First-principles data

1. Si4GeSn3 in Pmm2, #25, P = 2 GPa: DFT-r2SCAN (remark: without LO-TO splitting) highest zone-center phonon frequency 448 cm-1
2. AuK5Sb2 in R-3m, #166: TPSSh computed smallest direct gap 1.666 eV
3. AlLu2ScO6 in C2/m, #12: DFT-PBEsol transverse speed of sound in a polycrystal 3.034 km/s, elastic Debye temperature 455.4 K
4. NbOFBr2 in C2, #5: rVV10 formation energy -2.1 eV/atom